Computed values

- MnGeTe4 [No. 12]: optB86b-vdW (remark: doubtful: it includes the strain energy of another functional's geometry) formation energy -0.1 eV per atom
- Ga4CuPdTi2 [No. 38]: r²SCAN formation energy -0.4 eV per atom
- Cd4GeTe5 [No. 166]: r²SCAN formation energy -0.3 eV per atom
- Sn3NiAg2La3 [No. 189]: LDA formation energy -0.6 eV per atom
- Pt12Rh3Ir [No. 44]: SCAN+rVV10 (remark: doubtful: it includes the strain energy of another functional's geometry) formation energy 0.3 eV per atom
- Al2PtEu [No. 160]: GGA-PBEsol formation energy -0.8 eV per atom
- HgCdPb2Se4 [No. 121]: GGA-PBEsol formation energy -0.3 eV per atom
- GaCr2Ta [No. 123]: WC formation energy 0.0 eV per atom
- Zr3TiBi4 [P3m1]: LDA+SOC (remark: doubtful: it includes the strain energy of another functional's geometry) formation energy -0.3 eV per atom
- Sn3Ge2SiN8 [No. 160]: GGA-PBEsol formation energy -0.1 eV per atom
- CuLaF6 [No. 166]: HSE formation energy -2.9 eV per atom
- SnGe5Te6 [No. 10]: r²SCAN formation energy 0.0 eV per atom